At the r2SCAN level, a two-dimensional (2D) nanosheet of ordered Al0.875Ga0.125Te0.25Se0.25S0.5 shows a ΔE_mix vs. isostructural 2D Al4TeSeS2 and 2D Ga4TeSeS2 of -12.04 meV/atom.